Calculated properties

monoclinic PrEuTiO$_{4}$ (space group Pc) by r2SCAN+U (remark: 4f moments left out; the magnetic order is undecided) => maximum local magnetic moment 6.63 μ_B, spontaneous magnetization 0.83 T, abs((N_↑ − N_↓)/(N_↑ + N_↓)) at E$_{F}$ 77 %, E(lowest non-FM order) − E(FM) -5 meV per magnetic atom
CaAs2O6 (space group P-31m) by diffusion Monte Carlo on cohesion (with LDA's fixed nodes, against r2SCAN+rVV10) => DMC correction to E$_{coh}$ -0.12 eV/atom
cubic barium monoxide (space group P-43m) by DFT (r2SCAN) => cell volume per atom 29.9 Å³/atom
orthorhombic chromium(II) orthosilicate(111) slab (space group Fddd) by DFT (r2SCAN) => valence band maximum below the vacuum level 3.98 eV
orthorhombic Cu$_{4}$VO$_{4}$ (space group Cmcm) by r2SCAN+U => cell volume per atom 11.7 Å³/atom
orthorhombic rubidium auride (space group Cmcm) by DFT (r2SCAN) => net magnetic moment μ 0.00 μ_B/atom
monoclinic Al$_{2}$W$_{3}$N$_{6}$ (space group Cm) by hybrid DFT (HSE06) => calculated E$_{g}$ (direct) 1.86 eV
orthorhombic manganese diphosphide (space group Pnnm) by DFT (r2SCAN) => K$_{0}$ 115 GPa
orthorhombic Mn$_{2}$SnSb (space group Pnma) by r2SCAN with spin-orbit coupling, self-consistent => self-consistent r2SCAN magnetocrystalline anisotropy constant K 0.49 MJ/m³, E$_{MCA}$ per magnetic atom (self-consistent r2SCAN+SOC) 0.128 meV
cubic Cs$_{2}$AgErBr$_{6}$ (space group Fm-3m) by HSE06, on r2SCAN's cells (remark: 4f levels left out) => HSE06 bandgap deformation potential dE_g/dlnV -1.95 eV, rate of change of the HSE06 band gap with pressure 77.2 meV per GPa
monoclinic Mo$_{2}$Se$_{5}$ (space group C2/m) by r2SCAN+rVV10 => formation energy per atom -0.63 eV/atom
Nb5B3 (space group Pmc21) by DFT (r2SCAN) => formation energy per atom -0.65 eV/atom